Simulation summary

- tetragonal TlNdMo2O8 [P4/nnc]: r2SCAN field gradient Vzz (Tl) 7.22 ×10²¹ V/m², field gradient's asymmetry (Tl) 0.00, field gradient Vzz (Mo) -5.50 ×10²¹ V/m², field gradient's asymmetry (Mo) 0.00, quadrupole coupling size (Mo) 2.93 MHz, highest NQR line (Mo) 0.878 MHz
- tetragonal Sr5Si3 [I4/mcm]: r2SCAN permittivity at 633 nm (ε1) 14, permittivity at 633 nm (ε2) 12